DFT results

Within transition-state theory on r2SCAN+rVV10, the reaction SiH2Cl2(g) → SiH2Cl* + Cl* (dissociative adsorption; SiH2Cl goes to the Ge rest atom and Cl to the Ge adatom) at an adatom and the nearest rest atom (bare Ge and bare Ge) on bare Ge(111)-(2×2) surface with adatoms (1.66 nm² surface cell) (remark: this method missed its lab check on barriers) is found to have a log10 of the gas-surface reaction rate in s⁻¹ per free site at a reactant gas pressure of 1 Torr and 300 °C of -0.3, a log10 of the gas-surface reaction rate in s⁻¹ per free site at a reactant gas pressure of 1 Torr and 400 °C of -0.1, a log10 of the gas-surface reaction rate in s⁻¹ per free site at a reactant gas pressure of 1 Torr and 500 °C of 0.1, a log10(k/s⁻¹) from the adsorbed state at 300 °C of 7.5, a log10(k/s⁻¹) from the adsorbed state at 400 °C of 8.1 and a log10(k/s⁻¹) from the adsorbed state at 500 °C of 8.5.

The reaction BH3(g) + Cl* → BH2* + HCl(g) (exchange with a surface group; the two bonds swap partners) at a surface Ge atom next to Si on Cl-covered Si(001)-2×1 (2.36 nm² cell) was studied in transition-state theory on HSE06-D3(BJ)//r2SCAN+rVV10 with a ωB97M-V cluster correction (remark: not checked against measurements), where its log10 of the pseudo-first-order rate constant (s⁻¹) for reaction of a free site with the gas at 1 Torr and 400 °C equals -10.6, its log10 of the pseudo-first-order rate constant (s⁻¹) for reaction of a free site with the gas at 1 Torr and 600 °C equals -7.5, its log10 of the pseudo-first-order rate constant (s⁻¹) for reaction of a free site with the gas at 1 Torr and 800 °C equals -5.5 and its log10 of the pseudo-first-order rate constant (s⁻¹) for reaction of a free site with the gas at 1 Torr and 1000 °C equals -4.2.